DFT results

At the HSE06 level, the As_Ga–O_As center in zinc blende GaAs (F4̄3m) (charge 0, spin 1/2, about C3v symmetry, nucleus: As with 3 Ga at 2.45 to 2.48 Å and 1 As at 2.49 Å, 2.49 Å from the atom with the most spin, mean of 3 alike) (remark: this charge is never the stable one; the cell is far too small for this state) shows a quadrupole coupling constant e²qQ/h of ⁷⁵As of 107 MHz, a η_EFG of 0.05, a spin-up minus spin-down electron count in the atom's Voronoi cell of 0.034 electrons, a N_s↑ − N_s↓ in the atom's PAW sphere of 0.005 electrons, a N_p↑ − N_p↓ in the atom's PAW sphere of 0.011 electrons and an integrated d spin density inside the atomic PAW sphere of 0.001 electrons.